Formula	Symmetry	Case	Functional	Remark	Calculated bandgap energy [eV]
Mg2CrAu	Fm-3m	-	r²SCAN	-	0.00
triclinic Ge₂S₆Te	No. 1	-	r2SCAN+rVV10	-	2.05
rhombohedral O₆Sc₂SnZr	No. 146	-	HSE	-	3.26
SrY2ZnO5	Pnma	-	r²SCAN	-	3.32
monoclinic Si₅Sr₃Tm₂	No. 11	-	r²SCAN	4f levels left out	0.00
monoclinic CdSe₂TeZn₂	No. 9	-	HSE	-	1.89
rhombohedral AuGeP	No. 160	-	HSE	-	1.21
monoclinic Mo₉Si	No. 10	NSP calculation	r²SCAN	-	0.00
rhombohedral AlSi	No. 166	-	r²SCAN	-	0.00
rhombohedral bismuth orthoborate	No. 160	-	HSE	-	4.40
monoclinic HgSe₅Zn₄	No. 4	-	HSE	-	1.87
monoclinic AgAu₆Ba₂	No. 10	-	r²SCAN	-	0.00